DFT results

GeAsP (Pbam), temperature: 300, mass of: P, mass: 74.9
functional: Boltzmann equation in r2SCAN+rVV10, with P's mass set to 74.9
remark: relaxed again to a volume 9% smaller than its try's
mean lattice thermal conductivity at 300 K by the Boltzmann equation in r2SCAN, with one element's mass changed: 13.95 W/(m K)
lattice thermal conductivity in its best direction at 300 K by the Boltzmann equation in r2SCAN, with one element's mass changed: 35.44 W/(m K)
lattice thermal conductivity in its worst direction at 300 K by the Boltzmann equation in r2SCAN, with one element's mass changed: 1.71 W/(m K)
ratio of the best direction's lattice thermal conductivity to the worst's at 300 K by the Boltzmann equation in r2SCAN, with one element's mass changed: 20.69
mean lattice thermal conductivity with one isotope of each element at 300 K by the Boltzmann equation in r2SCAN, with one element's mass changed: 14.56 W/(m K)
mean width of the phonons, as a share of their frequency, at 300 K by the Boltzmann equation in r2SCAN, with one element's mass changed: 0.40 %

beryllium hafnium selenide (BeHfSe$_{2}$) (P6$_{3}$mc), temperature: 300, mass of: Be, mass: 29.0
functional: Boltzmann equation in r2SCAN+rVV10, with Be's mass set to 29
mean lattice thermal conductivity at 300 K by the Boltzmann equation in r2SCAN, with one element's mass changed: 16.79 W/(m K)
lattice thermal conductivity in its best direction at 300 K by the Boltzmann equation in r2SCAN, with one element's mass changed: 19.34 W/(m K)
lattice thermal conductivity in its worst direction at 300 K by the Boltzmann equation in r2SCAN, with one element's mass changed: 11.70 W/(m K)
ratio of the best direction's lattice thermal conductivity to the worst's at 300 K by the Boltzmann equation in r2SCAN, with one element's mass changed: 1.65
mean lattice thermal conductivity with one isotope of each element at 300 K by the Boltzmann equation in r2SCAN, with one element's mass changed: 17.38 W/(m K)
mean width of the phonons, as a share of their frequency, at 300 K by the Boltzmann equation in r2SCAN, with one element's mass changed: 0.57 %

tin arsenide (SnAs$_{2}$) (Pbam), temperature: 300, mass of: Sn, mass: 75.0
functional: Boltzmann equation in r2SCAN+rVV10, with Sn's mass set to 75
mean lattice thermal conductivity at 300 K by the Boltzmann equation in r2SCAN, with one element's mass changed: 7.14 W/(m K)
lattice thermal conductivity in its best direction at 300 K by the Boltzmann equation in r2SCAN, with one element's mass changed: 17.94 W/(m K)
lattice thermal conductivity in its worst direction at 300 K by the Boltzmann equation in r2SCAN, with one element's mass changed: 1.06 W/(m K)
ratio of the best direction's lattice thermal conductivity to the worst's at 300 K by the Boltzmann equation in r2SCAN, with one element's mass changed: 16.93
mean lattice thermal conductivity with one isotope of each element at 300 K by the Boltzmann equation in r2SCAN, with one element's mass changed: 7.27 W/(m K)
mean width of the phonons, as a share of their frequency, at 300 K by the Boltzmann equation in r2SCAN, with one element's mass changed: 0.58 %

PbThMo$_{10}$Re$_{2}$Se$_{4}$S$_{12}$ (P$\bar{1}$), temperature: 300, mass of: Pb, mass: 52.0
functional: Boltzmann equation in r2SCAN, with Pb's mass set to 52
mean lattice thermal conductivity at 300 K by the Boltzmann equation in r2SCAN, with one element's mass changed: 1.28 W/(m K)
lattice thermal conductivity in its best direction at 300 K by the Boltzmann equation in r2SCAN, with one element's mass changed: 1.56 W/(m K)
lattice thermal conductivity in its worst direction at 300 K by the Boltzmann equation in r2SCAN, with one element's mass changed: 0.89 W/(m K)
ratio of the best direction's lattice thermal conductivity to the worst's at 300 K by the Boltzmann equation in r2SCAN, with one element's mass changed: 1.75
mean lattice thermal conductivity with one isotope of each element at 300 K by the Boltzmann equation in r2SCAN, with one element's mass changed: 1.29 W/(m K)
mean width of the phonons, as a share of their frequency, at 300 K by the Boltzmann equation in r2SCAN, with one element's mass changed: 1.94 %